When MnCu4S5 (I-4) (ε_biax = +2% in the (001) plane, all other strains zero) is calculated with r²SCAN (remark: doubtful: the smearing may have much effect on the result), the net spin moment is 0.11 Bohr magnetons per atom.
We ran PET-OMAD-S (machine-learned potential) on Sr2Cu2O5 (Pbam) (-2% axial strain in the [001] direction) and found that its average volume per atom is 12.1 A^3/atom.
We ran PET-MAD-S 1.6 (machine-learned potential) on Ca2MgHgAs4 (I-4m2) and found that its minimum optical phonon frequency ω_min at the Γ point (imaginary modes negative) is -196.3 cm⁻¹.
We ran HSE on Na2AuBi (Cmcm) (remark: doubtful) and found that its theoretical direct band gap is 0.743 eV.